Calculated properties

monoclinic In3P2Sb [#8] was studied in PET-OMAD-S (machine-learned potential), where its lowest optical phonon at the zone centre (negative if imaginary) equals 33.25 cm⁻¹.

Li2PtO3 [C2/m] (at 15 GPa) was studied in r2SCAN, where its lowest optical phonon at the zone centre (negative if imaginary) equals 168.1 cm⁻¹, its mean electronic relative permittivity equals 5.111 and its long-wavelength refractive index (mean over directions) equals 2.261.